Simulation summary

## La3Zn2Sn in P4/mmm
SCAN results
remark: doubtful: it includes the strain energy of another functional's geometry
ΔE$_f$: -0.5 eV per atom

## orthorhombic Hf$_6$TeSe$_3$ in Amm2, +0.5% equibiaxial strain in (001)
r2SCAN+D3(BJ) results
lowest optical phonon frequency at Γ (imaginary shown as negative): 67.90 cm⁻¹

## rhombohedral HgNa$_2$K$_2$As$_2$ in R$\bar{3}$m
PBEsol+SOC results
harmonic mean of the directional hole effective masses: 1.058 m₀
G$_{VRH}$: 5.58 GPa
isotropic Young's modulus in the Voigt–Reuss–Hill (VRH) scheme: 15.20 GPa
elastic constant C$_{11}$: 30.58 GPa
elastic constant C$_{12}$: 9.62 GPa

## rhombohedral GaNb$_2$C in R$\bar{3}$m
HISS results
remark: doubtful: it includes the strain energy of another functional's geometry
ΔE (vs. R3m phase): 97.50 meV per atom

## cubic Al$_4$NbZr in F$\bar{4}$3m, +0.5% equibiaxial strain in (001)
MS0 results
electronic DOS in a window of about ±0.2 eV centered on the Fermi energy: 0.363 states/eV per atom
ΔE vs. the undeformed cell: 0.710 meV per atom
mean biaxial stress (tension positive): 1.452 GPa

## rhombohedral Ir$_3$CoNb$_2$ in R$\bar{3}$m
PBEsol results
remark: without LO-TO splitting
ω$_{max}$(Γ): 336 cm⁻¹

## tetragonal CuPd$_2$Nb in P4/mmm
HISS results
remark: doubtful: it relaxed to a cell whose proportions differ from the given one's by over 8%
lowest optical phonon frequency at Γ (imaginary shown as negative): 113.4 cm⁻¹

## rhombohedral Zn$_3$Ba$_3$AsP$_2$H$_3$ in R3
PBEsol results
remark: without LO-TO splitting
ω$_{max}$(Γ): 1153 cm⁻¹